| Formula | Space group | Method | Result |
|---|---|---|---|
| HfK4Te3Cl2 | No. 11 | r²SCAN | ion-clamped dielectric constant 4.69 |
| chalcopyrite CuAlS2 | I-42d | r²SCAN | ion-clamped dielectric constant 6.00; lowest zone-centre optical mode frequency 82 1/cm; ω_max(Γ) with LO–TO splitting 492 1/cm |
| thorium orthosilicate | No. 14 | r²SCAN | ion-clamped dielectric constant 3.79; lowest zone-centre optical mode frequency 79 1/cm; ω_max(Γ) with LO–TO splitting 1057 1/cm |
| Lu2RbO2F3 | No. 65 | r²SCAN | ion-clamped dielectric constant 2.76; lowest zone-centre optical mode frequency 54 1/cm; ω_max(Γ) with LO–TO splitting 621 1/cm |